Formula; System; Method; Remark; Binding energy of the W 4f7/2 photoemission line (zero at the Fermi level, calibrated using one measured line) [eV]; W 4f7/2 core-level shift with respect to the substrate line [eV]
W(110) with half a monolayer of O adsorbed at three-fold hollows in a (2×1) pattern; "surface W atom (bonded to O and 10 W, and to F of the adsorbate; 1.2 Å below the adsorbate-free surface's top heavy atom; one of 3 alike) beside reacted MoF6 (split into F5Mo (on O and W) and F (on W)), coverage 0.88 per nm²"; PBEsol ΔSCF on r²SCAN+rVV10 geometries; "its lab check passed, but had no case like this; other products may be lower"; 31.73; 0.34